Computed values

CdGa4Sb4S in Cm by SG4 → calculated VBM–CBM gap 0.0 eV
ScAgCuIn(110) surface in No. 216, 11.5 Å film by DFT-PBEsol → calculated VBM–CBM gap 0.0 eV
PtAu₅Ag₄ in No. 123 by DFT-HSE06 → calculated VBM–CBM gap 0.0 eV
Ba₅O₄(101) surface in No. 87, 9.3 Å film by DFT-HSE06 (remark: doubtful: the smearing may have much effect on the result) → calculated VBM–CBM gap 0.0 eV
YScAgCu in No. 216 by HSE12 → calculated VBM–CBM gap 0.0 eV
RbGdO₂(11-20) surface in No. 166, 7.0 Å film by DFT-HSE06 → calculated VBM–CBM gap 3.0 eV
Zr₂N₂Se(10-11) surface in No. 194, 12.2 Å film by HISS → calculated VBM–CBM gap 2.1 eV
In₂PBi(110) surface in No. 122, 8.9 Å film by TASK → calculated VBM–CBM gap 1.3 eV